DFT results

optB88-vdW//rev-vdW-DF2 run on surface reaction SiHF₂_ads → SiHF_ads + F_ads on single-crystal Mo(110) (remark: the same calculation in rev-vdW-DF2 missed its lab check) finished: ETS − EIS, with the adsorbed reactant as initial state = 0.49 eV
HSE06 on r2SCAN geometries run on amorphous In-Ga-Zn oxide (In:Ga:Zn = 1:1:2), O atom (bonded to 1 In, 1 Ga and 2 Zn at 1.87 to 2.17 Å), defect-free, quenched sample 2 (remark: such values missed their lab check; a learned potential made the glass; the sign means little, as η is near 1) finished: electric quadrupole coupling constant C_Q of the O-17 nucleus = -2.13 MHz